Simulation summary

## rhombohedral Br5CuLi4 (space group R3m), +2% uniaxial strain along [11-20], other dimensions held
DFT-HSE06 results
calculated smallest direct gap: 3.311 eV
energy relative to the unstrained cell: 1.104 meV/atom
uniaxial stress, positive in tension: 0.767 GPa

## orthorhombic CO2 (space group Pbcn)
HSE12s results
calculated smallest direct gap: 8.642 eV
hole mass (harmonic mean over directions): 3.387 m_e

## LaAlOSe2 (space group P4/nmm)
WC results
calculated smallest direct gap: 1.413 eV

## rhombohedral Li5NaO6 (space group R32)
MVS results
calculated smallest direct gap: 2.857 eV

## high-pressure orthorhombic FeP4
HSE12 results
calculated smallest direct gap: 2.391 eV
hole mass (harmonic mean over directions): 0.562 m_e
observed: FeP4 (monoclinic, P21/c): band gap 0.32 eV (300 K, thermal gap, twice the resistivity activation energy, resistivity vs temperature)

## CuAsS2 (space group R3m)
DFT (LDA) results
calculated smallest direct gap: 0.963 eV

## orthorhombic Mg3O8Sb2 (space group Cmce)
DD-PBE0 results
calculated smallest direct gap: 4.337 eV

## rhombohedral HfO6SiZn2 (space group R3)
DFT-HSE06 results
calculated smallest direct gap: 5.351 eV
shear modulus (Hill average): 113.1 GPa
Young's modulus (Hill average): 291.1 GPa
elastic constant C11: 432.2 GPa
elastic constant C12: 179.1 GPa
elastic constant C13: 144.7 GPa

## monoclinic Ca2F8Ge (space group C2/m)
GW (G0W0 from PBEsol) results
calculated smallest direct gap: 9.807 eV

## cubic AgBC4N4 (space group P-43m), at 3 GPa
DFT-HSE06 results
calculated smallest direct gap: 6.012 eV

## hexagonal In2Mg2O5 (space group P63/mmc)
HSE12s results
calculated smallest direct gap: 3.404 eV
hole mass (harmonic mean over directions): 3.046 m_e

## trigonal S8Sn3Ti (space group P3m1), -1% uniaxial strain along [1-100]
HSE06+D3(BJ) results
calculated smallest direct gap: 1.402 eV